* amorphous InGaZnO4, O atom (bonded to 2 In and 2 Zn; 3.69 Å from the defect) at an O vacancy (charge +2; the missing O was bonded to 2 In, 1 Ga and 1 Zn; nearest metals Zn at 2.5 Å, In at 2.5 Å, Ga at 2.7 Å, In at 2.8 Å and Zn at 3.1 Å): LAK on r²SCAN geometries (remark: such values missed their lab check; a learned potential made the glass) ¹⁷O quadrupole coupling constant (C_Q) -2.80 MHz
* amorphous multicomponent oxide with In, Ga and Zn cations in a mole ratio of 10:1:1, O atom (bonded to 3 In and 1 Zn at 1.98 to 2.39 Å), defect-free, quenched sample 1: r²SCAN with semicore states (remark: such values missed their lab check; a learned potential made the glass) ¹⁷O quadrupole coupling constant (C_Q) -2.16 MHz
* amorphous multicomponent oxide with In, Ga and Zn cations in a mole ratio of 1:3:2, O atom (bonded to 2 Ga and 2 Zn at 1.89 to 2.12 Å), defect-free, quenched sample 3: r²SCAN (remark: such values missed their lab check; a learned potential made the glass) ¹⁷O quadrupole coupling constant (C_Q) -3.68 MHz, asymmetry parameter of the nuclear quadrupole interaction 0.76
* amorphous multicomponent oxide with In, Ga and Zn cations in a mole ratio of 2:1:1, O atom (bonded to 1 In, 1 Ga and 2 Zn; 2.73 Å from the defect) at an O vacancy holding two H (charge 0; as two H on metals; the missing O was bonded to 2 In and 2 Zn; nearest metals Zn at 2.0 Å, In at 2.1 Å, In at 2.2 Å, Zn at 2.5 Å and Zn at 3.4 Å): HSE06 on r²SCAN geometries (remark: such values missed their lab check; a learned potential made the glass) ¹⁷O quadrupole coupling constant (C_Q) 1.90 MHz